Formula & Theory & Remark & O_i migration barrier, [001] direction [eV] & O_i migration barrier, [1-20] direction [eV] \\
\hline
O diffusion along the Σ5 (210)[001] symmetric tilt grain boundary in fcc Au & RPBE & the same calculation in r2SCAN missed its lab check & 0.26 & 0.34 \\